First-principles data

A vanadium-on-Sn substitution in a sheet of SnHf<sub>2</sub>Se<sub>6</sub> (1 in 4) was studied in HSE06, where its E<sub>vac</sub> − E<sub>CBM</sub> equals 5.36 eV.